| formula | method | remark | result |
|---|---|---|---|
| cubic LaCd (100)/cubic Cu₃TaS₄ (100) interface | r2SCAN+rVV10 | this method failed a lab check: work of separation | ideal work of separation (W_sep) 1.90 J m⁻² |
| Be (0001)/KBr (110) interface | r2SCAN+rVV10 | this method failed a lab check: a work of adhesion's change between two substrates | separation work 0.27 J m⁻² |
| Bi (0001)/Sr₂TiO₄ (001) interface | r2SCAN+rVV10 | this method failed a lab check: a work of adhesion's change between two substrates | separation work 0.41 J m⁻²; adhesion energy Wad (capped at twice the metal's surface energy) 0.41 J m⁻²; contact angle (CA) 71 ° |
| TiO₂ (110) (P4₂/mnm)/rhombohedral CuInO₂ (01-12) interface | r2SCAN+rVV10 | - | ideal work of separation (W_sep) 0.57 J m⁻²; interfacial dipole 0.40 eV |